Q: What does r²SCAN give for SrIrIn2Ga2 [Pmma, no. 51]?
A: The average interband ε₂ between 800 and 2500 nm is 18.

Q: What does r²SCAN give for Fe5Ga2Al [I4/mmm, no. 139]?
A: The average interband ε₂ between 800 and 2500 nm is 24.

Task: estimate the r²SCAN result for PdZn2In [P63/mmc].
Answer: average interband ε₂ between 800 and 2500 nm 13

Q: What does r²SCAN give for LiNi4Al3 [P4/mmm]?
A: The average interband ε₂ between 800 and 2500 nm is 21.

Q: What does r²SCAN give for Sc2PdPt3Si4 [P-4m2, no. 115]?
A: The average interband ε₂ between 800 and 2500 nm is 22.

Task: estimate the r²SCAN result for Pd9Au2Sn [P4/mmm, no. 123].
Answer: average interband ε₂ between 800 and 2500 nm 56

Q: What does r²SCAN give for YSc2Ag6 [C2/m, no. 12]?
A: The average interband ε₂ between 800 and 2500 nm is 31.

Task: estimate the r²SCAN result for Y4ZnN2S [P-6m2, no. 187].
Answer: average interband ε₂ between 800 and 2500 nm 21

Task: estimate the r²SCAN result for LaAg2As2 [I4/mmm, no. 139].
Answer: average interband ε₂ between 800 and 2500 nm 16

Task: estimate the r²SCAN result for LaRu2Sn2 [I4/mmm].
Answer: average interband ε₂ between 800 and 2500 nm 20

Q: What does r2SCAN+rVV10 give for La2Ge2Bi [P4/mbm, no. 127]?
A: The average interband ε₂ between 800 and 2500 nm is 35.

Q: What does r²SCAN give for La2Ni3AgSi4 [P-4m2, no. 115]?
A: The average interband ε₂ between 800 and 2500 nm is 27.

Task: estimate the r²SCAN result for HfTiN [Cmmm, no. 65].
Answer: average interband ε₂ between 800 and 2500 nm 23

Q: What does r²SCAN give for Sr2Rh3IrGe4 [P-4m2]?
A: The average interband ε₂ between 800 and 2500 nm is 19.

Task: estimate the r2SCAN+rVV10 result for SrZn2Bi2 [Fmmm, no. 69].
Answer: average interband ε₂ between 800 and 2500 nm 12

Q: What does r²SCAN give for Pd8In2Te [P4/mmm, no. 123]?
A: The average interband ε₂ between 800 and 2500 nm is 55.